Computed values

At the r2SCAN level, gallium(III) nitride shows a net moment of 0.00 μB per atom.

According to r2SCAN, rhombohedral Sn2Mn3S2 (R-3m) (remark: the magnetic order is undecided) has a largest atomic moment of 3.43 μB, a magnetisation of 0.87 T, a size of the spin polarisation at Fermi level of 50 % and a lead of parallel spins over the best other order of 2 meV per magnetic atom.

At the r2SCAN level, rhombohedral NiCoZrScAs2 (R3m) shows a density of 6.88 g/cm³, an energy above competing phases of 37 meV/atom and a cohesive energy of 5.12 eV/atom.

According to r2SCAN, tetragonal Ga2AuCuTe4 (I-4) has a calculated band gap of 0.30 eV.

According to r2SCAN, rhombohedral Ga2CoFe4 (R-3m) has a share of the positive part of the expansion at 300 K that modes with a negative Grüneisen parameter cancel, by r2SCAN of 0.00 %, a mean linear thermal expansion at 300 K in the full quasi-harmonic approximation by r2SCAN of 16.6 10⁻⁶/K and a product of Young's modulus and the square of r2SCAN's mean linear expansion at 300 K of 38.5 J/(m³ K²).

At the HSE06 level, Sr10(AsO4)6(O2) (P-3) (temperature: 300) shows a lattice thermal conductivity along c at 300 K by the Boltzmann equation in HSE06 of 0.95 W/(m K).

According to r²SCAN+rVV10, monoclinic MgHBr (C2/m) has a calculated least direct gap of 4.51 eV.

At the phonons alone in r²SCAN, at 300 K level, ScZrPd6 (Fm-3m) (spin-orbit: if heavy) shows a phonon-limited resistivity at 300 K in r2SCAN, with any correction for spin-orbit coupling of 5.59 μΩ cm and a mean free path of electrons at 300 K in r2SCAN, with any correction for spin-orbit coupling of 45.3 nm.

At the r²SCAN+rVV10 level, rhombohedral Rb7Na3Er4IO3F21 (R3) shows a volume of 17.1 Å³ per atom.

According to HSE06, triclinic PbCa2SiO4I2 (P-1) has a calculated least direct gap of 4.72 eV and a calculated band gap with spin-orbit coupling of 3.96 eV.

At the DD-RSH-CAM with spin-orbit coupling level, Bi4Au2O9 (P-421c) shows a calculated band gap of 2.61 eV.

At the r²SCAN+rVV10 level, the (010) surface of Ga2SbAs (Pmn21) shows a surface energy of 0.71 J/m².

At the Boltzmann equation in PET-MAD, on a structure that the potential relaxed and DFT didn't level, cubic ordered Mg0.75Zn0.25S (P-43m) (temperature: 300) shows a mean lattice thermal conductivity at 300 K by the Boltzmann equation in a learned potential of 20.97 W/(m K), a lattice thermal conductivity in its best direction at 300 K by the Boltzmann equation in a learned potential of 20.97 W/(m K), a lattice thermal conductivity in its worst direction at 300 K by the Boltzmann equation in a learned potential of 20.97 W/(m K), a ratio of the best direction's lattice thermal conductivity to the worst's at 300 K by the Boltzmann equation in a learned potential of 1.00, a mean lattice thermal conductivity with one isotope of each element at 300 K by the Boltzmann equation in a learned potential of 22.37 W/(m K) and a mean width of the phonons, as a share of their frequency, at 300 K by the Boltzmann equation in a learned potential of 0.65 %.

At the r2SCAN level, the (102) surface of Os2TiAl (P4/mmm) shows a surface energy of 2.87 J/m².

According to HSE06, triclinic aluminum orthovanadate (P-1) has a calculated least direct gap of 4.78 eV.

According to r2SCAN, Ti2C (R-3m) has a net moment of 0.00 μB per atom.

At the r2SCAN level, monoclinic AlGaBiYO6 (P21) shows a calculated least direct gap of 4.11 eV.

At the r²SCAN with the gap of G0W0@r²SCAN, with independent particles level, tetragonal TaTiCaLiO6 (P42/n) (gap: G0W0, wavelength: 365, pitch: 164, height: 292) shows a film's refractive index n at 365 nm of 2.35 and a film's extinction coefficient k at 365 nm of 0.00.

According to r2SCAN, monoclinic GaCr6TmGe5 (Pm) (remark: 4f moments left out) has a net moment of 0.00 μB per atom.

According to r2SCAN, tetragonal Au4Pd5Sm (P4/m) has a phonon-limited resistivity at 300 K along the best direction in r2SCAN of 9.66 μΩ cm, a ratio of the highest to the lowest resistivity by direction in r2SCAN of 1.42, a phonon-limited resistivity at 77 K by Ziman's formula in r2SCAN of 2.40 μΩ cm, a rise of the phonon-limited resistivity with temperature at 300 K in r2SCAN of 0.347 % per K, a Drude lifetime of the electrons at 300 K in r2SCAN of 36.6 fs and a plasma energy in r2SCAN of 3.33 eV.

At the r²SCAN+rVV10 level, monoclinic SnHgAg2Te3S (Cm) shows a volume of 30.6 Å³ per atom.

According to r2SCAN, a (110) slab of tetragonal Sn5TiO12 (P-421m) has a surface energy of 1.16 J/m².

According to HSE06 with spin-orbit coupling where it matters, averaged at 300 K, pyrochlore dysprosium digermanate (remark: without spin-orbit coupling) has a mean hole mass in HSE06 of 2.33 mₑ.

According to r2SCAN, a (0001) slab of ilmenite nickel titanium oxide (R-3) has a surface energy of 1.13 J/m².

According to r2SCAN, rhombohedral BeCu (R-3m) (spin-orbit: if heavy) has a logarithmic mean energy of the phonons that couple in r2SCAN, with any correction for spin-orbit coupling of 29.2 meV, a London penetration depth without defects in r2SCAN, with any correction for spin-orbit coupling of 35 nm, a coherence length without defects in r2SCAN, with any correction for spin-orbit coupling of 1529 nm and a product of λ and the phonons' mean square energy in r2SCAN, with any correction for spin-orbit coupling of 641 meV².

At the r²SCAN+rVV10 level, a (101) slab of tetragonal PdTl4I6 (P4/mnc) shows an ionization potential of 5.17 eV.

At the r²SCAN+rVV10 level, orthorhombic CoTmCsS3 (Cmcm) (remark: without scattering by spins) shows a lattice thermal conductivity along a at 300 K by the Boltzmann equation in r2SCAN of 4.58 W/(m K), a lattice thermal conductivity along b at 300 K by the Boltzmann equation in r2SCAN of 1.00 W/(m K), a lattice thermal conductivity along c at 300 K by the Boltzmann equation in r2SCAN of 2.54 W/(m K), a mean lattice thermal conductivity with one isotope of each element at 300 K by the Boltzmann equation in r2SCAN of 2.72 W/(m K) and a lattice thermal conductivity in its best direction at 300 K by the Boltzmann equation in r2SCAN of 4.58 W/(m K).

According to HSE06, orthorhombic lithia (Pnma) has a lattice thermal conductivity in its best direction at 300 K by the Boltzmann equation in HSE06 of 4.11 W/(m K).

At the r2SCAN level, orthorhombic Co5B16 (Pmma) shows a highest vibration at Γ, without the longitudinal shift of 1088 cm⁻¹, a lowest optical vibration of 78 cm⁻¹ and a root-mean-square frequency of the vibrations of 590 cm⁻¹.

According to r²SCAN+rVV10, trigonal silicon monophosphide (P-3m1) has a density of 2.36 g/cm³, an energy above competing phases of 8 meV/atom and a cohesive energy of 4.35 eV/atom. In experiments on SiP (Cmc21), the density is 2.4 g/cm³ (powder).

At the r2SCAN level, orthorhombic Be7ZnO8 (Cmc21) shows a bulk modulus of 212 GPa.

According to r2SCAN, cubic Ru2TaSc (Fm-3m) has a calculated band gap of 0.00 eV.